Calculated properties

crystal  space group  system  functional  lattice thermal conductivity along c at 100 K by the Boltzmann equation in HSE06 [W/(m K)]
CuPt-ordered Ga0.5Al0.5As  R3m  temperature: 100  DFT-HSE06  178.80